Computed values

Q: What does SCAN+rVV10 give for a neutral O vacancy (site 5 of 5) in K2N2O5 [P1] (54-atom cell, from the pure elements) (remark: doubtful: it includes the strain energy of another functional's geometry)?
A: The E_f is 2.58 eV.